tetragonal Cu2HgSnS4 (I-42m), -1% uniaxial strain along [110] by PBEsol → volume 20.8 Å³ per atom
orthorhombic Al2BAs2Sb (Imm2) by PBEsol → hole eff. mass (directional harmonic avg.) 0.213 mₑ, shear modulus (VRH average) 47.85 GPa, Young's modulus E in the Hill approximation 119.6 GPa, Poisson's ratio (Voigt–Reuss–Hill average) 0.250, empirically estimated Vickers hardness 7.226 GPa
NaLiBe2Sb2 (P-3m1) by RPA@r2SCAN (remark: doubtful: it includes the strain energy of another functional's geometry) → E_form -0.31 eV per atom
monoclinic ordered Cd0.25Hg0.75O (Pm), -2% biaxial strain in the (010) plane by PET-MAD-S 1.6+D3(BJ) (machine-learned potential) (remark: without LO-TO splitting) → highest Γ-point phonon frequency 611 cm⁻¹
triclinic SrCuAgGeS3Se (P1) by HSE06 (remark: doubtful: this method may have relaxed the cell to another structure than the given one) → lowest zone-center optical phonon frequency (negative if imaginary) 28.95 cm⁻¹
orthorhombic SrCdO2 (Pnma), on the lattice of SrZnO2 by PBEsol → lowest zone-center optical phonon frequency (negative if imaginary) 65.64 cm⁻¹
AlTiPt6 (P4/mmm) by PBEsol → N(E) within ~0.2 eV of EF 0.492 states/eV per atom, shear modulus (VRH average) 112.9 GPa, Young's modulus E in the Hill approximation 295.9 GPa, stiffness matrix element C11 380.0 GPa, stiffness matrix element C12 198.3 GPa, stiffness matrix element C13 200.9 GPa
monoclinic MgCu2GeTe3Se (Cm) by r²SCAN → mass density 5.293 g/cm3, average nearest-neighbour interatomic distance 2.504 Å, lattice constant a 8.565 Å, lattice parameter b 8.570 Å, c 7.227 Å, angle between the a and c axes of the conventional cell 125.8 deg
tetragonal CdAgPt2In2 (P-4m2) by HSE06 → computed energy gap 0.00 eV
trigonal ordered Ga0.25In0.75As (P-3m1) by r²SCAN → lowest zone-center optical phonon frequency (negative if imaginary) 37.38 cm⁻¹
Ca2MgGa3 (R-3m), on the lattice of Ca2MgAl3 by r²SCAN → average nearest-neighbour interatomic distance 3.042 Å, average distance from the Ga site to its 6 nearest neighbors 2.889 Å
RbK2NaI4 (P2/m) by HSE06 → computed energy gap 4.64 eV
tetragonal CuAgZnSiS4 (I-4) by PET-OMAD-S (machine-learned potential) → compression modulus 80 GPa
monoclinic ordered CaHf0.5Zr0.5Sb0.5P1.5 (Pm), at 2 GPa by r²SCAN → lattice constant a 6.774 Å, lattice parameter b 3.884 Å, c 7.124 Å, mass density 5.271 g/cm3, average nearest-neighbour interatomic distance 2.713 Å, shortest bond length from Hf to its first coordination sphere 2.600 Å
monoclinic HfSeHI (Cm) by HSE06+D3 → volume 20.3 Å³ per atom
YTi2N3 (P-3m1) by r2SCAN+SOC → E_form -1.85 eV per atom
tetragonal Fr2SnCl4 (I4/mmm) by HISS → volume 39.1 Å³ per atom
trigonal YGa2Si2 (P-3m1) by PBEsol → room-temperature resistivity 15.6 micro-ohm cm
hexagonal Ca3PdAl3Ge2 (P-62m) by WC (remark: doubtful) → N(E) within ~0.2 eV of EF 0.406 states/eV per atom
trigonal ordered HfS0.5SeTe0.5 (P3m1) by r2SCAN+D3(BJ) → N(E) within ~0.2 eV of EF 0.176 states/eV per atom
orthorhombic PbSi4C (Imm2) by r²SCAN → N(E) within ~0.2 eV of EF 0.253 states/eV per atom
orthorhombic ScInZnSe3 (Cmcm), +1% biaxial strain in the (010) plane by r2SCANh → computed energy gap 1.93 eV
KGaGeSe4 (I-4) by optB88-vdW → computed energy gap 1.80 eV; vs experimental value: KGaGeSe4 (monoclinic): band gap 2.32 eV
orthorhombic ordered W0.5Mo0.5Pt (Pmmm), on the lattice of WMoRh2 by r²SCAN (remark: doubtful) → mean Fermi velocity ⟨vF⟩ 3.590 10⁵ m/s
tetragonal FePt2Ni (P4/mmm) by PBEsol → net magnetization 1.15 μ_B/atom
hexagonal Ag3Al5 (P-6m2) by EAM (force field) → stiffness matrix element C44 18.71 GPa, Poisson's ratio (Voigt–Reuss–Hill average) 0.368, longitudinal acoustic velocity (polycrystalline average) 4.983 km/s, transverse sound velocity vt of the polycrystalline aggregate 2.274 km/s, Debye temperature derived from elastic moduli 297.5 K
inverse spinel Zn2SnO4 (Imma) by BLYP → computed lowest direct band-gap energy E_dir 1.146 eV
tetragonal Y2CdCu (P4/mmm) by PBEsol → N(E) within ~0.2 eV of EF 0.907 states/eV per atom, mean Fermi velocity ⟨vF⟩ 2.736 10⁵ m/s, shear modulus (VRH average) 31.47 GPa, Young's modulus E in the Hill approximation 82.05 GPa, stiffness matrix element C11 115.5 GPa, stiffness matrix element C12 36.18 GPa
cubic ZrTiMoCu (F-43m) by PBEsol → lowest zone-center optical phonon frequency (negative if imaginary) 164.9 cm⁻¹, electron-phonon coupling constant λ 0.388, average distance an electron travels between collisions at 300 K 4.919 nm
rhombohedral ordered Ga0.8Al0.2As (R3m) by PBEsol → lowest zone-center optical phonon frequency (negative if imaginary) 42.84 cm⁻¹
trigonal Cs2CaO2 (P-3m1) by HLE16 → me* 0.84 mₑ
orthorhombic Sr2Cu (Pnnm) by r2SCAN+D3(BJ) → N(E) within ~0.2 eV of EF 0.667 states/eV per atom